Calculated properties

Compound & Case & Method & Remark & Square of the thickness-mode electromechanical coupling factor k_t [%] \\
\hline
hexagonal wurtzite AlN with a cation-site Ti fraction of 4.17% and an anion-site C fraction of 4.17% & fully relaxed Al₄₆Ti₂C₂N₄₆ supercell, one special quasi-random structure & LDA & the same calculation in r2SCAN+rVV10 missed its lab check & 8.3 \\
Ca-Zr co-doped wurtzite Al₀.₇₅Sc₀.₂₅N with 8.33% Ca and 8.33% Zr on the cation sites & fully relaxed Al₂₈Sc₁₂Zr₄Ca₄N₄₈ supercell, one special quasi-random structure & PBEsol & the same calculation in r2SCAN+rVV10 missed its lab check & 26.4 \\
Y-doped wurtzite AlN with Y on 8.33% of cation sites, confined to alternate (0001) planes & σ = 0, Al₄₄Y₄N₄₈ supercell & LDA & the same calculation in r2SCAN+rVV10 missed its lab check & 9.3 \\
Sr-Zr co-doped wurtzite GaN with 4.17% Sr and 4.17% Zr on the cation sites & fully relaxed Ga₄₄Sr₂Zr₂N₄₈ supercell, one special quasi-random structure & LDA & not checked against measurements & 2.8 \\
Zn-Sn co-doped wurtzite AlN with 4.17% Zn and 4.17% Sn on the cation sites & fully relaxed Al₄₄Zn₂Sn₂N₄₈ supercell, one special quasi-random structure & PBEsol & the same calculation in r2SCAN+rVV10 missed its lab check & 7.2 \\
Ca-Nb co-doped wurtzite GaN with 16.7% Ca and 8.33% Nb on the cation sites & fully relaxed Ga₃₆Ca₈Nb₄N₄₈ supercell, one special quasi-random structure & r2SCAN+rVV10 & not checked against measurements & 3.9 \\
Zn-Zr co-doped wurtzite GaN with 16.7% Zn and 16.7% Zr on the cation sites & (0001) thin film under +2% biaxial strain, one quasirandom Ga₃₂Zn₈Zr₈N₄₈ supercell & r²SCAN & not checked against measurements & 12.0 \\
In-doped wurtzite AlN with In on 8.33% of cation sites, confined to alternate (0001) planes & σ = 0, Al₄₄In₄N₄₈ supercell & r2SCAN+rVV10 & this method missed its lab check & 6.1 \\
wurtzite ZnO with Mg on 16.7% of the cation sites & (0001) film at +3% biaxial strain, one quasi-random Zn40Mg8O48 cell & LDA & not checked against measurements & 22.0 \\
wurtzite GaN with Hf on 6.25% of the cation sites and compensating vacancies on 2.08% of the cation sites & stress-free, one quasi-random Ga44Hf3N48 cell & r2SCAN+rVV10 & not checked against measurements & 2.4 \\
w-AlN:B with B at 16.7% of cation sites & (0001) thin film under 0% biaxial strain, one quasirandom Al₄₀B₈N₄₈ supercell & PBEsol & the same calculation in r2SCAN+rVV10 missed its lab check & 5.1 \\
wurtzite ZnO with Li on 16.7% of the cation sites and B on 16.7% of the cation sites & stress-free, one quasi-random Zn32Li8B8O48 cell & r²SCAN & not checked against measurements & 10.2 \\
hexagonal wurtzite Al₀.₇₅Sc₀.₂₅N with a cation-site Ca fraction of 4.17% and an anion-site O fraction of 4.17% & fully relaxed Al₃₄Sc₁₂Ca₂N₄₆O₂ supercell, one special quasi-random structure & r²SCAN & the same calculation in r2SCAN+rVV10 missed its lab check & 15.0 \\
Ca-Zr co-doped wurtzite AlN with 8.33% Ca and 8.33% Zr on the cation sites & fully relaxed Al₄₀Ca₄Zr₄N₄₈ supercell, one special quasi-random structure & PBEsol & the same calculation in r2SCAN+rVV10 missed its lab check & 10.7 \\
wurtzite AlN with B on 4.17% of the cation sites & (0001) film at -2% biaxial strain, one quasi-random Al46B2N48 cell & LDA & the same calculation in r2SCAN+rVV10 missed its lab check & 4.1 \\
As-doped wurtzite Al₀.₇₅Sc₀.₂₅N (4.17% anion substitution) & fully relaxed Al₃₆Sc₁₂N₄₆As₂ supercell, one special quasi-random structure & LDA & the same calculation in r2SCAN+rVV10 missed its lab check & 13.8 \\
wurtzite AlN with Zn on 2.08% of the cation sites and O on 2.08% of the anion sites & stress-free, one quasi-random Al47ZnN47O cell & LDA & the same calculation in r2SCAN+rVV10 missed its lab check & 7.9 \\
w-AlN:Lu with Lu at 33.3% of cation sites & (0001) thin film under +2% biaxial strain, one quasirandom Al₃₂Lu₁₆N₄₈ supercell & LDA & the same calculation in r2SCAN+rVV10 missed its lab check & 27.4 \\
wurtzite GaN with Sr on 4.17% of the cation sites and Sn on 4.17% of the cation sites & stress-free, one quasi-random Ga44Sr2Sn2N48 cell & r2SCAN+rVV10 & not checked against measurements & 2.0 \\
Li-Nb co-doped wurtzite GaN with 12.5% Li and 12.5% Nb on the cation sites & fully relaxed Ga₃₆Li₆Nb₆N₄₈ supercell, one special quasi-random structure & HSE06 & not checked against measurements; functionals disagree widely & 0.6 \\
Be-Zr co-doped wurtzite AlN with 4.17% Be and 4.17% Zr on the cation sites & fully relaxed Al₄₄Be₂Zr₂N₄₈ supercell, one special quasi-random structure & r2SCAN+rVV10 & this method missed its lab check & 8.1 \\
Se-doped wurtzite Zn₀.₆₇Mg₀.₃₃O (8.33% anion substitution) & fully relaxed Zn₃₂Mg₁₆O₄₄Se₄ supercell, one special quasi-random structure & HSE06 & not checked against measurements & 9.4 \\
w-Al₀.₇₅Sc₀.₂₅N:Y with Y at 8.33% of cation sites & fully relaxed Al₃₂Sc₁₂Y₄N₄₈ supercell, one special quasi-random structure & LDA & the same calculation in r2SCAN+rVV10 missed its lab check & 21.4 \\
Zn-Sn co-doped wurtzite AlN with 12.5% Zn and 12.5% Sn on the cation sites & fully relaxed Al₃₆Zn₆Sn₆N₄₈ supercell, one special quasi-random structure & r2SCAN+rVV10 & this method missed its lab check & 6.2 \\
In-Y co-doped wurtzite AlN with 16.7% In and 16.7% Y on the cation sites & fully relaxed Al₃₂In₈Y₈N₄₈ supercell, one special quasi-random structure & LDA & the same calculation in r2SCAN+rVV10 missed its lab check & 9.6 \\
wurtzite Al0.75Sc0.25N with Zn on 4.17% of the cation sites and Si on 4.17% of the cation sites & stress-free, one quasi-random Al32Sc12Si2Zn2N48 cell & r2SCAN+rVV10 & this method missed its lab check & 15.1 \\
w-AlN:B with B at 8.33% of cation sites & (0001) thin film under -3% biaxial strain, one quasirandom Al₄₄B₄N₄₈ supercell & r²SCAN & the same calculation in r2SCAN+rVV10 missed its lab check & 1.0 \\
Li-Al co-doped wurtzite ZnO with 25% Li and 25% Al on the cation sites & fully relaxed Zn₂₄Li₁₂Al₁₂O₄₈ supercell, one special quasi-random structure & r²SCAN & not checked against measurements & 10.4 \\
wurtzite Al0.75Sc0.25N with Hf on 6.25% of the cation sites and compensating vacancies on 2.08% of the cation sites & stress-free, one quasi-random Al32Sc12Hf3N48 cell & LDA & the same calculation in r2SCAN+rVV10 missed its lab check & 24.7 \\
Mg-Ge co-doped wurtzite AlN with 4.17% Mg and 4.17% Ge on the cation sites & fully relaxed Al₄₄Mg₂Ge₂N₄₈ supercell, one special quasi-random structure & LDA & the same calculation in r2SCAN+rVV10 missed its lab check & 7.8 \\
w-Al₀.₆₇Sc₀.₃₃N:La with La at 16.7% of cation sites & (0001) thin film under -3% biaxial strain, one quasirandom Al₂₄Sc₁₆La₈N₄₈ supercell & r2SCAN+rVV10 & this method missed its lab check & 7.6 \\
w-ZnS:Mg with Mg at 8.33% of cation sites & fully relaxed Zn₄₄Mg₄S₄₈ supercell, one special quasi-random structure & LDA & not checked against measurements & 0.5 \\